{"compound": "Ta2CrMo2Fe", "space_group": "C2/m", "method": "SevenNet-0 (machine-learned potential)", "heat of formation [eV atom⁻¹]": -0.15}